Simulation summary

[PET-OMat-S (machine-learned potential)] Pt3NiGe2Si2 (Pm), +1.2% isotropic strain within the (001) plane: volume = 15.5 Å³ per atom
[DFT-r2SCAN] HgMg7Te8 (Pm): volume = 33.9 Å³ per atom
[PET-MAD-S 1.6+D3(BJ) (machine-learned potential)] ruthenium tetroxide (RuO4) (C2/c), +0.75% isotropic strain within the (100) plane: volume = 15.3 Å³ per atom
[DFT-r2SCAN] CdHg3Zn2O6 (P3m1): volume = 15.3 Å³ per atom